First-principles data

We ran DFT-HSE06 on the N-C pair (N_Si–C_Si) in Si (charge 0, spin 1/2, about C3v symmetry, nucleus: Si with 4 Si at 2.35 to 2.36 Å, 4.03 Å from the atom with the most spin, mean of 3 alike) (remark: sensitive to the k-mesh) and found that its N↑ − N↓ in the atom's Voronoi cell is 0.000 electrons, its PAW-sphere s spin population of the atom is -0.001 electrons, its p contribution to the site's PAW-sphere spin magnetisation is -0.001 electrons and its d-projected spin magnetization within the atom's PAW sphere is 0.001 electrons.

We ran PBEsol on HSE06 geometries on Sn at the Hf position in monoclinic HfO₂ in P2₁/c (charge -1, spin 1/2, about C1 symmetry, nucleus: Sn with 6 O at 2.06 to 2.37 Å, part of the defect and with the most spin) (remark: this charge is never the stable one) and found that its N↑ − N↓ in the atom's Voronoi cell is 0.356 electrons.

When the B interstitial in 4H-SiC in P6₃mc (4H polytype, charge +2, spin 1/2, about C3v symmetry, nucleus: Si with 4 C at 1.88 to 1.91 Å, 3.93 Å from the atom with the most spin, mean of 3 alike) is calculated with PBEsol on HSE06 geometries, the N↑ − N↓ in the atom's Voronoi cell is 0.005 electrons.

When Cu on Si's site in α-quartz SiO2 in P3221 (charge -2, spin 1/2, about C2 symmetry, nucleus: Si with 4 O at 1.55 to 1.65 Å, 3.12 Å from the atom with the most spin, mean of 2 alike) is calculated with DD-PBE0 on HSE06 geometries, the N↑ − N↓ in the atom's Voronoi cell is 0.002 electrons.